GLLB-SC predicts that alpha-quartz GeO2 [P3121] has a mean electron mass of 0.47 electron masses.
revPBE predicts that Hf$_2$SrBaO$_6$ [#123] (under 5 GPa) has a mean electron mass of 0.47 electron masses.
r2SCAN gives a 2D form of PbO a mean electron mass of 0.41 electron masses.
PBE+D3(BJ) gives Mg3Zn2O5 [I4/mmm] a mean electron mass of 0.28 electron masses.